Calculated properties

At the HSE06@PBE level, CsKHfF6 (#156) ((0001) biaxial strain, ε = +1.2%) shows a calculated Eg (direct) of 9.456 eV.